Calculated properties

At the r²SCAN+rVV10 level, rhombohedral Cs₃PaPu₃Se₈ [R-3m, no. 166] shows a volume of 35.6 Å³ per atom. According to DFT (r2SCAN), orthorhombic NiAgIn₂ [Imm2, no. 44] has a volume of 18.8 Å³ per atom. According to r²SCAN+U, monoclinic CeTiO₃Cl [C2/m, no. 12] has a volume of 16.3 Å³ per atom. According to DFT (r2SCAN), orthorhombic SrPd₂Bi [Pna2₁, no. 33] has a volume of 23.6 Å³ per atom.